DFT results

Compound; Symmetry; System; Method; Remark; Result
Ga2Al2P3Bi; P3m1; -; GFN1-xTB (tight binding); -; frequency of the lowest Γ-point optical mode (negative values denote imaginary frequencies) 25.12 cm-1
NaLiClBr; Pmm2; -; r2SCAN; -; "highest Γ-point phonon frequency of the simulation cell 324.9 cm-1; mixing enthalpy with respect to P-4m2 Li2ClBr and P-4m2 Na2ClBr 10.69 meV atom⁻¹"
ScIrGa2; Cmcm; -; LDA; -; density of states N(E) averaged over approximately E_F ± 0.2 eV 0.591 states/eV per atom
PbZnSSe; P3m1; -; PET-OMat-S (machine-learned potential); -; volume 26 Å³/atom
SbN2SeS; C2/m; -; HSE12s; doubtful: it includes the strain energy of another functional's geometry; mixing enthalpy with respect to C2/m SbN2Se2 and C2/m SbN2S2 0.191 meV atom⁻¹
AgAlGeSeS3; P1; -; HSE06; -; electron band mass 0.28 m_e
Ba3SnS4; Pmm2; -; AM05; -; frequency of the lowest Γ-point optical mode (negative values denote imaginary frequencies) 41.88 cm-1
SrPdCl6; R-3; -; PET-MAD-S 1.6+D3(BJ) (machine-learned potential); -; bulk elastic modulus 29 GPa
Sc2O; Fddd; -; PBEsol; -; volume 15 Å³/atom
Cd2ZnSeTe2; Cmc21; -; PBEsol+D3(BJ); -; E_f -0.2 eV per atom
BiRhI6; C2; -; r2SCAN; -; theoretical direct band gap 1.444 eV
AgIrS2; R-3m; on the lattice of NaIrS2; HSE06; -; theoretical VBM–CBM gap 1.4 eV